First-principles data

bare Ru(0001), reaction RuCp2 → C10H9Ru* + H* (by C-H scission; RuCp2 = bis(cyclopentadienyl)ruthenium) at a full inhibitor layer of (dimethylamino)trimethylsilane (bound by SiMe3(NMe2) → SiC5H14N* + ½ H2; 1.9 per nm²), less one molecule per cell,, 1.57 nm² cell, gas at 10 Pa by transition-state theory on r2SCAN+rVV10 (remark: not checked against measurements; other bonds change too; the inhibitors move aside, over an unknown barrier; with estimated vibrations) => log10 of the net rate per site in s⁻¹, ignoring competing reactions (150 °C) 4.2, log10 of the net rate per site in s⁻¹, ignoring competing reactions (250 °C) 4.2, log10 of the net rate per site in s⁻¹, ignoring competing reactions (350 °C) 4.1
amorphous InGaZnO₄ surface with an OH density of 6.9 nm⁻², full inhibitor layer of butanethiol (bound by BuSH + OH* → C4H9S* + H2O), inhibitor coverage 5.2 nm⁻² (molecules), 1.16 nm² cell by r2SCAN+rVV10 (remark: one patch of a glass that a learned potential made; the slab has a lower form) => diameter of the widest opening once the most weakly held molecule is removed 1.9 Å, fraction of the surface covered by the molecules' van der Waals spheres 0.97, diameter of the widest opening 1.3 Å, mean height of the molecules' top atoms above the surface 5.5 Å
the 180° domain wall on (100) in polar orthorhombic (Pca21) HfO2, with the tetragonal pattern kept and the polar layers in register, at +1% biaxial strain across the polar axis by DFT (PBEsol) (remark: not checked against measurements) => wall energy 216.9 mJ/m², barrier for the whole wall to move one step (with oxygen staying in its cation tetrahedron) 126.6 mJ/m², change in polarization across the wall (with oxygen staying in its cation tetrahedron) 102.0 μC/cm²
TiN(001)/m-HfO₂(010)/TiN(001) stack, O atom (bonded to 4 Hf at 2.13 to 2.46 Å and 1 Ti at 2.30 Å; 2.2 Å into the monoclinic HfO2(010) from the electrode's outer plane) in a stack by r2SCAN ΔSCF (remark: atoms' shifts narrowly missed their lab check; one small model of the interface; the stack has a lower, rebuilt form; the shift's zero is unsure by a few tenths of an eV) => core-level O 1s binding-energy shift (relative to the mean line 3 to 5.5 Å from the metal in the monoclinic HfO2(010)) 0.58 eV
Pbca ZrO₂ with 6.25% Sn cation-site substitution and 1.56% uncompensated O-site vacancies, zero pressure, one Zr₃₀Sn₂O₆₃ SQS by r2SCAN+rVV10 (remark: not checked against measurements) => energy relative to the polar Pca21 phase -7.8 meV per formula unit
gas-phase reaction cyclo[C(CH3)(SiI3)CHCHCHCH] → cyclo[C(CH2)CHCHCHCH] + SiHI3 by transition-state theory on ωB97M-V//PBE0-D3(BJ) with Lindemann falloff (remark: this method missed its lab check on main-group rates) => log10 of the rate constant in s⁻¹ (300 °C, in 100 Pa of N2) -17.0
OH-terminated amorphous SiO₂ (4.1 OH nm⁻²), C atom (in C2H6Si; bonded to 3 H and Si; one of 2 alike) of the adsorbed product of the step O-H* + O-SiMe2(NMe2)* → (O)2SiMe2* + HNMe2 (earlier: SiMe2(NMe2)2 binds at O-H and loses NMe2 as HNMe2), coverage 0.69 × 10¹⁴ cm⁻² by PBEsol ΔSCF on r2SCAN+rVV10 geometries (remark: its lab check passed, but had no case like this; one small patch, and a learned potential made the glass; the surface is metastable, as it has a lower form; the product may have lower forms) => core-level C 1s binding energy (from the vacuum level of the adsorbate-free surface, calibrated to one measured line) 290.12 eV
reaction MoCp(CO)2(NO)* + H* → Mo(CO)2(NO)* + CpH* on Mo(321) by optB88-vdW//rev-vdW-DF2 (remark: the same calculation in rev-vdW-DF2 missed its lab check; only an estimate, as no saddle converged; further bonds break past the saddle) => activation barrier from the separately adsorbed reactants 1.50 eV